Calculated properties

Q: What does r²SCAN+rVV10 give for δ-Ni2Si(001) on top of foordite SnNb2O6(100)?
A: The shortest interatomic distance across the interface is 2.23 Å and the interface dipole potential step ΔV is 0.724 eV.

Task: estimate the r²SCAN+rVV10 result for tetragonal BaTiO3(100) on top of cubic TbNiSb(100).
Answer: work of separation 1.66 J m⁻², shortest interatomic distance across the interface 1.80 Å and interface dipole potential step ΔV 0.129 eV

Task: estimate the r²SCAN+rVV10 with HSE06 band edges result for tetragonal AlGaAs2(100) [zincblende (110)] on top of cubic Li2S(110).
Answer: valence-band edge of AlGaAs2 above that of Li2S 2.32 eV and conduction-band edge of AlGaAs2 above that of Li2S -0.254 eV

Task: estimate the r²SCAN+rVV10 result for tetragonal NbAs(103) on top of C-type Gd2O3(110) (remark: this method failed a lab check: work of separation).
Answer: work of separation 1.23 J m⁻²

Q: What does r²SCAN+rVV10 with HSE06 band edges give for half-Heusler HoAuSn(110) on top of cubic GaAs(110) (remark: 4f levels left out)?
A: The valence-band edge of HoAuSn above that of GaAs is 0.364 eV and the conduction-band edge of HoAuSn above that of GaAs is -0.901 eV.

Q: What does r²SCAN+rVV10 give for Fm-3m MgO(100) on P4/nmm CaHBr(001)?
A: The work of separation is 0.253 J m⁻², the shortest interatomic distance across the interface is 3.21 Å and the interface dipole potential step ΔV is -0.160 eV.

Task: estimate the r²SCAN+rVV10 result for hexagonal LiPd(0001) on top of rhombohedral La2GeI2(0001) (remark: this method failed a lab check: work of separation).
Answer: work of separation 0.497 J m⁻²

Task: estimate the r²SCAN+rVV10 with HSE06 band edges result for rhombohedral NaYS2(0001) on top of orthorhombic YCuS2(001).
Answer: valence-band edge of NaYS2 above that of YCuS2 0.778 eV and conduction-band edge of NaYS2 above that of YCuS2 1.31 eV

Task: estimate the r²SCAN+rVV10 with HSE06 band edges result for rhombohedral Ga2O3(10-11) on top of rhombohedral MgCO3(10-14).
Answer: valence-band edge of Ga2O3 above that of MgCO3 0.180 eV and conduction-band edge of Ga2O3 above that of MgCO3 -2.34 eV

Q: What does r²SCAN with HSE06 band edges give for La3Si on amorphous HfO2 (remark: a learned potential made the glass; doubtful)?
A: The hole barrier height is 4.63 eV.

Task: estimate the r²SCAN+rVV10 result for hexagonal Hf5Ge3(0001) on top of hexagonal Nb2AlC(0001).
Answer: work of separation 4.27 J m⁻², shortest interatomic distance across the interface 2.70 Å and work function difference (Hf5Ge3 minus Nb2AlC) -0.576 eV

Q: What does r²SCAN+rVV10 give for cubic TiN(100) on top of orthorhombic Sr3As4(010)?
A: The shortest interatomic distance across the interface is 2.75 Å and the interface dipole potential step ΔV is 0.100 eV.